## amorphous In-Ga-Zn oxide (In:Ga:Zn = 2:1:3), O atom (bonded to 1 In and 3 Zn; to 2 In and 2 Zn without the defect; 3.02 Å from the defect) at an O vacancy (charge +2; the missing O was bonded to 1 Ga and 3 Zn; nearest metals Zn at 2.3 Å, Zn at 2.4 Å, Zn at 2.6 Å, Ga at 3.0 Å and Zn at 3.4 Å)
r²SCAN results
remark: not checked against measurements; a learned potential made the glass; without the cell's charged background, about 0.2 eV higher per unit of positive charge; with the core hole its sign may differ
O 1s XPS binding energy shift (initial-state approximation) referenced to the mean of all O sites in the defect-free film: -0.05 eV
initial-state O 1s core-level shift (CLS) from the same atom's binding energy in the pristine structure: -0.14 eV

## amorphous indium zinc oxide with an atomic In:Zn ratio of 1:3, O atom (bonded to 1 In and 3 Zn; 3.37 Å from the defect) at an O vacancy holding one H (charge +1; as H on metal; the missing O was bonded to 1 In and 3 Zn; nearest metals Zn at 1.8 Å, Zn at 2.0 Å, In at 2.4 Å, Zn at 2.5 Å and Zn at 3.0 Å)
r²SCAN results
remark: not checked against measurements; a learned potential made the glass; without the cell's charged background, about 0.2 eV higher per unit of positive charge; with the core hole its sign may differ
O 1s XPS binding energy shift (initial-state approximation) referenced to the mean of all O sites in the defect-free film: 0.05 eV
initial-state O 1s core-level shift (CLS) from the same atom's binding energy in the pristine structure: 0.18 eV

## amorphous indium gallium oxide with an atomic In:Ga ratio of 2:1, O atom (of a hydroxyl; neighbours In at 2.18 Å (which has 5 O), In at 2.18 Å (6 O); H at 0.968 Å; 0.97 Å from the defect) at interstitial H (charge -1; as a hydroxyl; nearest metals In at 2.5 Å, In at 2.6 Å, In at 2.7 Å, Ga at 2.8 Å and Ga at 3.1 Å)
r²SCAN results
remark: not checked against measurements; a learned potential made the glass; metals trap two of the electrons, and in HSE06 such forms are almost never as stable as charge +1; includes a lasting rearrangement of the glass; without the cell's charged background, about 0.2 eV higher per unit of positive charge; with the core hole its sign may differ
O 1s XPS binding energy shift (initial-state approximation) referenced to the mean of all O sites in the defect-free film: 0.67 eV
initial-state O 1s core-level shift (CLS) from the same atom's binding energy in the pristine structure: 1.41 eV

## amorphous gallium zinc oxide with an atomic Ga:Zn ratio of 1:1, O atom (bonded to 1 Ga and 3 Zn; 3.81 Å from the defect) at interstitial H (charge -1; as a hydroxyl; nearest metals Ga at 2.5 Å, Zn at 2.6 Å, Zn at 2.8 Å, Zn at 2.8 Å and Ga at 3.1 Å)
r²SCAN results
remark: not checked against measurements; a learned potential made the glass; metals trap two of the electrons; includes a lasting rearrangement of the glass; without the cell's charged background, about 0.2 eV higher per unit of positive charge; with the core hole its sign may differ
O 1s XPS binding energy shift (initial-state approximation) referenced to the mean of all O sites in the defect-free film: 0.25 eV
initial-state O 1s core-level shift (CLS) from the same atom's binding energy in the pristine structure: -0.17 eV

## amorphous indium zinc oxide with an atomic In:Zn ratio of 1:2, O atom (bonded to 4 Zn; 3.05 Å from the defect) at an O vacancy (charge +2; the missing O was bonded to 2 In and 2 Zn; nearest metals Zn at 2.2 Å, In at 2.5 Å, Zn at 2.6 Å, In at 2.6 Å and Zn at 3.3 Å)
r²SCAN results
remark: not checked against measurements; a learned potential made the glass; without the cell's charged background, about 0.2 eV higher per unit of positive charge; with the core hole its sign may differ
O 1s XPS binding energy shift (initial-state approximation) referenced to the mean of all O sites in the defect-free film: 0.12 eV
initial-state O 1s core-level shift (CLS) from the same atom's binding energy in the pristine structure: 0.41 eV

## amorphous InGaZnO_x (In/Ga/Zn molar ratio 3/1/1), O atom (bonded to 3 In and 1 Zn; 3.38 Å from the defect) at interstitial H (charge -1; as H on metal; nearest metals Zn at 1.6 Å, In at 2.3 Å, In at 2.6 Å, Zn at 3.7 Å and Ga at 3.7 Å)
r²SCAN results
remark: not checked against measurements; a learned potential made the glass; usually not the lowest form at this charge; includes a lasting rearrangement of the glass; without the cell's charged background, about 0.2 eV higher per unit of positive charge; with the core hole its sign may differ
O 1s XPS binding energy shift (initial-state approximation) referenced to the mean of all O sites in the defect-free film: 0.19 eV
initial-state O 1s core-level shift (CLS) from the same atom's binding energy in the pristine structure: -0.18 eV

## amorphous indium gallium oxide with an atomic In:Ga ratio of 1:2, O atom (bonded to 3 Ga; 3.00 Å from the defect) at an O vacancy holding one H (charge +1; as H on metal; the missing O was bonded to 1 In and 2 Ga; nearest metals Ga at 1.9 Å, In at 2.3 Å, Ga at 2.5 Å, Ga at 2.8 Å and Ga at 3.5 Å)
r²SCAN results
remark: not checked against measurements; a learned potential made the glass; without the cell's charged background, about 0.2 eV higher per unit of positive charge; with the core hole its sign may differ
O 1s XPS binding energy shift (initial-state approximation) referenced to the mean of all O sites in the defect-free film: 0.83 eV
initial-state O 1s core-level shift (CLS) from the same atom's binding energy in the pristine structure: 0.49 eV

## amorphous indium zinc oxide with an atomic In:Zn ratio of 1:5, O atom (of a hydroxyl; neighbours Zn at 2.07 Å (which has 4 O), Zn at 2.10 Å (4 O), In at 2.20 Å (5 O); H at 0.982 Å; 0.98 Å from the defect) at interstitial H (charge -1; as a hydroxyl; nearest metals Zn at 2.3 Å, Zn at 2.3 Å, Zn at 2.6 Å, In at 2.6 Å and In at 2.6 Å)
r²SCAN results
remark: not checked against measurements; a learned potential made the glass; metals trap two of the electrons, and in HSE06 such forms are almost never as stable as charge +1; without the cell's charged background, about 0.2 eV higher per unit of positive charge; with the core hole its sign may differ
O 1s XPS binding energy shift (initial-state approximation) referenced to the mean of all O sites in the defect-free film: 1.24 eV
initial-state O 1s core-level shift (CLS) from the same atom's binding energy in the pristine structure: 1.41 eV

## amorphous indium gallium oxide with an atomic In:Ga ratio of 3:1, O atom (of a hydroxyl; neighbours Ga at 1.99 Å (which has 6 O), In at 2.13 Å (4 O); H at 0.987 Å; 0.99 Å from the defect) at interstitial H (charge -1; as a hydroxyl; nearest metals Ga at 2.7 Å, Ga at 2.7 Å, In at 2.8 Å, In at 2.8 Å and Ga at 3.2 Å)
r²SCAN results
remark: not checked against measurements; a learned potential made the glass; metals trap two of the electrons, and in HSE06 such forms are almost never as stable as charge +1; includes a lasting rearrangement of the glass; without the cell's charged background, about 0.2 eV higher per unit of positive charge; with the core hole its sign may differ
O 1s XPS binding energy shift (initial-state approximation) referenced to the mean of all O sites in the defect-free film: -0.35 eV
initial-state O 1s core-level shift (CLS) from the same atom's binding energy in the pristine structure: 0.09 eV

## amorphous indium gallium oxide with an atomic In:Ga ratio of 1:1, O atom (bonded to 2 In and 1 Ga; 2.69 Å from the defect) at an O vacancy holding one H (charge -1; as H on metal; the missing O was bonded to 2 In and 1 Ga; nearest metals Ga at 1.9 Å, In at 2.3 Å, In at 2.5 Å, In at 3.6 Å and Ga at 3.7 Å)
r²SCAN results
remark: not checked against measurements; a learned potential made the glass; it may ionize in a larger cell; metals trap two of the electrons, and in HSE06 such forms are almost never as stable as charge +1; without the cell's charged background, about 0.2 eV higher per unit of positive charge; with the core hole its sign may differ
O 1s XPS binding energy shift (initial-state approximation) referenced to the mean of all O sites in the defect-free film: 0.00 eV
initial-state O 1s core-level shift (CLS) from the same atom's binding energy in the pristine structure: 0.18 eV

## amorphous indium zinc oxide with an atomic In:Zn ratio of 5:1, O atom (of a hydroxyl; neighbours Zn at 1.91 Å (which has 5 O), In at 2.10 Å (5 O); H at 1.005 Å; 1.0 Å from the defect) at interstitial H (charge -1; as a hydroxyl; nearest metals Zn at 2.3 Å, Zn at 2.6 Å, In at 2.7 Å, In at 2.7 Å and In at 3.0 Å)
r²SCAN results
remark: not checked against measurements; a learned potential made the glass; it may ionize in a larger cell; metals trap two of the electrons, and in HSE06 such forms are almost never as stable as charge +1; includes a lasting rearrangement of the glass; without the cell's charged background, about 0.2 eV higher per unit of positive charge; with the core hole its sign may differ
O 1s XPS binding energy shift (initial-state approximation) referenced to the mean of all O sites in the defect-free film: 0.29 eV
initial-state O 1s core-level shift (CLS) from the same atom's binding energy in the pristine structure: -0.04 eV

## amorphous indium gallium oxide with an atomic In:Ga ratio of 1:5, O atom (bonded to 1 In and 2 Ga; 3.68 Å from the defect) at interstitial H (charge -1; as a hydroxyl; nearest metals Ga at 2.3 Å, Ga at 2.6 Å, In at 2.7 Å, Ga at 2.8 Å and Ga at 3.1 Å)
r²SCAN results
remark: not checked against measurements; a learned potential made the glass; metals trap two of the electrons, and in HSE06 such forms are almost never as stable as charge +1; without the cell's charged background, about 0.2 eV higher per unit of positive charge; with the core hole its sign may differ
O 1s XPS binding energy shift (initial-state approximation) referenced to the mean of all O sites in the defect-free film: 0.50 eV
initial-state O 1s core-level shift (CLS) from the same atom's binding energy in the pristine structure: 0.24 eV